Task: estimate the harmonic transition-state theory on r²SCAN+rVV10//rev-vdW-DF2 result for SiH2I2(a) → SiH2I(a) + I(a) on Si-terminated Mo3Si(110) predosed to a coverage of 7.4 Br atoms/nm² (simulation cell of 1.35 nm² in the surface plane) (remark: the same calculation in rev-vdW-DF2 missed its lab check on clean surfaces' barriers; the layer rearranges into a higher form than its reference, and a lower one may exist; any barrier to entering the layer is left out).
Answer: base-10 logarithm of the reaction probability per incident gas molecule at 300 °C, if not blocked by the layer -17.2

Task: estimate the HSE06 result for a tungsten interstitial (W(i)) in zeta-niobium(V) oxide (remark: a lower state may be missing; a further charge may be stable; the guest may have taken a host atom's site; this method missed its lab check).
Answer: maximum stable charge state, q_max 6 e